Calculated properties

(0001)-oriented α-quartz (SiO2) with 9.7 × 10¹⁴ geminal surface hydroxyls per cm², etch step (*O)Si(OH)3 + H2O(g) → *OH + Si(OH)4(g) (H2O breaking the last Si-O back bond; once the site has reacted with 1 H2O), lateral cell size: 1.44 nm² / HSE06-D3(BJ)//r2SCAN+rVV10 with a ωB97M-V cluster correction (remark: not checked against measurements; a better way to the gas may need less) / desorption energy of the gaseous product 1.44 eV